Calculations on Ag3Al2O6Sc (No. 12) with PBEsol yield a ΔHf of -2.13 eV atom⁻¹.
With r2SCAN, we obtain for AgMg4Y (No. 51) a ΔHf of -0.15 eV atom⁻¹.
Calculations on Cd2HgZn5S8 (Cm) with r2SCAN+SOC (remark: doubtful: it includes the strain energy of another functional's geometry) yield a ΔHf of -0.84 eV atom⁻¹.
Calculations on Cu4HfZn4 (No. 139) with PET-MAD-S 1.6 (machine-learned potential) (remark: doubtful: it relaxed to a cell whose proportions differ from the given one's by over 8%) yield a ΔHf of -0.08 eV atom⁻¹.
With r2SCAN, we obtain for CrO4Pd (No. 65) a ΔHf of -1.30 eV atom⁻¹.
Calculations on Ag2CuNi5Ru4 (No. 8) with PET-OMat-S (machine-learned potential) yield a ΔHf of 0.40 eV atom⁻¹.
With PBEsol, we obtain for AuAg2SiSe4 (I-42m) a ΔHf of -0.13 eV atom⁻¹.
With r2SCAN, we obtain for AsPtSb (No. 198) a ΔHf of -0.55 eV atom⁻¹.
With MACE-MPA-0 (machine-learned potential), we obtain for ordered Hf0.5Zr1.5Ti2Al3 (No. 44) a ΔHf of -0.34 eV atom⁻¹.
Calculations on ordered BaIn2.5Ga1.5 (No. 115) with PET-OMAD-S (machine-learned potential) yield a ΔHf of -0.40 eV atom⁻¹.
With mBEEF, we obtain for Al4FeMn8V3 (No. 221) (remark: doubtful: it includes the strain energy of another functional's geometry) a ΔHf of -0.21 eV atom⁻¹.
Calculations on Ti3Mo2Pt (Cmmm) with PBEsol yield a ΔHf of -0.47 eV atom⁻¹.